Simulation summary

We ran r2SCAN meta-GGA on Au2Al3 (P-3m1) and found that its formation energy is -0.36 eV/atom.

When BaTa2O6 (P-31m) is calculated with WC, the hole effective mass mh* harmonically averaged over directions is 1.105 m_e.

When SnNb2GaSb2 (P-4m2) is calculated with mBEEF, the cell volume per atom is 19.8 Å³/atom.

We ran DFT (PBEsol) on ordered Hf0.75Ti0.25Ir (Imm2) and found that its longitudinal sound speed in the polycrystalline material is 4.155 km s⁻¹, its transverse wave speed cT in a polycrystalline solid is 1.835 km s⁻¹ and its Debye temperature from elastic wave velocities is 242.5 K.